Simulation summary

Q: What does HSE06 give for CsMg4As3 in P4/mmm?
A: The V/N is 27.1 Å^3/atom.

Q: What does PBEsol give for Nb2GaC in R-3m?
A: The V/N is 14.3 Å^3/atom.

Task: estimate the PBEsol result for cubic Co2InMn in Fm-3m, No. 225.
Answer: V/N 12.7 Å^3/atom

Q: What does r2SCAN give for orthorhombic HfO4V in Pmmm, No. 47?
A: The V/N is 11.3 Å^3/atom.

Task: estimate the PET-OMat-S (machine-learned potential) result for Sr2ZnGeN in P21/m.
Answer: V/N 23.8 Å^3/atom

Task: estimate the r2SCAN result for orthorhombic Ag3Au4La2 in Fmmm, No. 69.
Answer: V/N 21.6 Å^3/atom

Task: estimate the HSE06 result for Cs2MgI4 in I4/mmm.
Answer: V/N 47.0 Å^3/atom

Task: estimate the PBEsol result for Ge6TeSe2S3 in P1.
Answer: V/N 21.5 Å^3/atom

Q: What does PET-OMAD-S (machine-learned potential) give for tetragonal Ag4ScY in P4/mmm, No. 123?
A: The V/N is 19.2 Å^3/atom.

Task: estimate the PBEsol result for orthorhombic KLiO in Cmce, No. 64.
Answer: V/N 14.5 Å^3/atom

Q: What does SevenNet-l3i5 (machine-learned potential) give for monoclinic Hf2N6YZr3 in C2/m, No. 12?
A: The V/N is 12.4 Å^3/atom.

Q: What does HISS give for monoclinic S3Sc2Se3Zr2 in Pm, No. 6?
A: The V/N is 22.9 Å^3/atom.

Task: estimate the PBEsol result for tetragonal Be2SeTe in I-42d, No. 122.
Answer: V/N 19.3 Å^3/atom

Task: estimate the r2SCAN+D3(BJ) result for monoclinic Bi2Sb2SeTe5 in P2/m, No. 10.
Answer: V/N 32.9 Å^3/atom

Task: estimate the PET-OMat-S (machine-learned potential) result for tetragonal Al4CoGe2Sc2 in I4/mmm, No. 139.
Answer: V/N 17.1 Å^3/atom

Task: estimate the PBEsol result for tetragonal Cu8Pd in I4/mmm, No. 139.
Answer: V/N 11.8 Å^3/atom